SiF4/IrSi(011), Si-terminated, axes b < a < c was studied in detailed balance with unit sticking on optB88-vdW//rev-vdW-DF2 (remark: the same calculation in rev-vdW-DF2 missed its lab check on binding energies), where its log10 of the desorption rate constant in s⁻¹ (200 °C) equals 12.0, its log10 of the desorption rate constant in s⁻¹ (300 °C) equals 12.4 and its log10 of the desorption rate constant in s⁻¹ (400 °C) equals 12.6. Within detailed balance with unit sticking on optB88-vdW//rev-vdW-DF2, C2H4 adsorbed on Si-terminated tetragonal WSi2(112) (remark: the same calculation in rev-vdW-DF2 missed its lab check on binding energies) is found to have a log10 of the desorption rate constant in s⁻¹ (200 °C) of 3.3, a log10 of the desorption rate constant in s⁻¹ (300 °C) of 5.7 and a log10 of the desorption rate constant in s⁻¹ (400 °C) of 7.4. Within detailed balance with unit sticking on optB88-vdW//rev-vdW-DF2, Al(CH3)2Cl* on Al/Co-terminated CoAl(110) (remark: the same calculation in rev-vdW-DF2 missed its lab check on binding energies; some starts fell apart, so it may be short-lived) is found to have a log10 of the desorption rate constant in s⁻¹ (200 °C) of 1.6, a log10 of the desorption rate constant in s⁻¹ (300 °C) of 4.3 and a log10 of the desorption rate constant in s⁻¹ (400 °C) of 6.1. Within detailed balance with unit sticking on rev-vdW-DF2, CH3CHO adsorbed on Ru(0001) (remark: this method missed its lab check on binding energies) is found to have a log10 of the desorption rate constant in s⁻¹ (200 °C) of 5.4, a log10 of the desorption rate constant in s⁻¹ (300 °C) of 7.5 and a log10 of the desorption rate constant in s⁻¹ (400 °C) of 9.0.